First-principles data

Calculations on Sc2Ge2Se5 [Cm, no. 8] with r2SCAN meta-GGA yield a mh* (harmonic average over directions) of 0.317 m_0.
With rVV10, we obtain for AsSeCl [P3m1, no. 156] a mh* (harmonic average over directions) of 0.742 m_0, an isotropic shear modulus μ (Hill approximation) of 18.64 GPa, an aggregate Young's modulus Y (VRH) of 47.15 GPa, a C11 of 83.77 GPa, a C12 of 24.32 GPa and a C13 of 16.97 GPa.
Calculations on MgCu2SiSe3Te [Cm, no. 8] with optPBE-vdW yield a mh* (harmonic average over directions) of 0.345 m_0.
With TPSS, we obtain for BaPbSrCaTe4 [P2/m, no. 10] a mh* (harmonic average over directions) of 0.563 m_0.
With rev-vdW-DF2, we obtain for a 2D form of Sb4SSeTe4 [Cm, no. 8] (1L nanosheet) a mh* (harmonic average over directions) of 0.356 m_0.
With r2SCAN+rVV10, we obtain for Ca4MnHgO6 [C2/m, no. 12] (remark: doubtful) a mh* (harmonic average over directions) of 2.686 m_0.
Calculations on BaSrCa6Se8 [Imm2, no. 44] with DFT (PBEsol) yield a mh* (harmonic average over directions) of 0.409 m_0 and a ΔE_mix vs. Imma BaCa3Se4 and Imma SrCa3Se4 of 3.818 meV atom⁻¹.
Calculations on Zn2SnGeO6 [R3, no. 146] with r2SCAN meta-GGA yield a mh* (harmonic average over directions) of 2.823 m_0 and a ΔE_mix vs. R3c ZnSnO3 and R3c ZnGeO3 of 3.800 meV atom⁻¹.